First-principles data

[PET-OMat-S (machine-learned potential)] As3 S1 Se2 (P-3m1) (remark: doubtful: it relaxed to a cell whose proportions differ from the given one's by over 8%): volume = 20.9 Å³ per atom